Calculations on the (0001) face of barium hafnium iridium oxide Ba₄HfIr₂O₁₂ (R3̄m) with DFT (r2SCAN) yield an E_vac − E_VBM of 4.2 eV. With r2SCANh, we obtain for Cl2 Ga2 O3 Sr1 (P3̄) an enthalpy of formation of -2.4 eV/atom. With r2SCAN+rVV10, we obtain for Ge1 S5 V2 (C2) a largest site-resolved magnetic moment of 1.72 μB and a saturation magnetization of 0.00 T. Calculations on Nb3Ni (Pm-3n) with isotropic Eliashberg theory in r2SCAN yield an isotropic Eliashberg Tc (r2SCAN) of 9.5 K. With DFT (r2SCAN), we obtain for the sodium zinc aluminum nitride NaZnAl₂N₃ (P2₁/c) a calculated smallest direct band-gap energy Eg,dir of 2.44 eV. With DFT (r2SCAN), we obtain for the barium gold indium oxide BaAuInO₄ (Pnna) a ρ of 7.62 g/cm³, a signed distance to the hull of all other phases (positive above) of 43 meV per atom and a cohesive energy of 4.40 eV/atom. Calculations on the barium lanthanum manganese fluoride BaLaMnF₇ (P1̄) with r2SCAN+U yield a mean atomic volume of 16 A^3/atom. With r2SCAN+rVV10, we obtain for the iridium tungsten oxide IrWO₅ (Pnma) a mean atomic volume of 14 A^3/atom.